Calculated properties

## C₂GeNb₄Sb [P6̄m2, No. 187]
DFT-PBEsol results
bulk modulus B0: 196 GPa

## CdCu6Si [P-6m2]
DFT-PBEsol results
bulk modulus B0: 150 GPa